Calculated properties

* yttrium bismuth telluride Y$_{2}$BiTe (R$\bar{3}$m): HSE lowest optical phonon frequency at Γ (imaginary shown as negative) 104.3 cm^-1
* GeSi$_{9}$C$_{2}$ (Pmm2), +2.4% [100] uniaxial strain: GGA-PBEsol lowest optical phonon frequency at Γ (imaginary shown as negative) 79.04 cm^-1
* Nb-Au compound NbAu$_{3}$ (Pmmn): r²SCAN lowest optical phonon frequency at Γ (imaginary shown as negative) 55.15 cm^-1
* barium tin telluride BaSnTe$_{2}$ (R$\bar{3}$m): GGA-PBEsol lowest optical phonon frequency at Γ (imaginary shown as negative) 55.03 cm^-1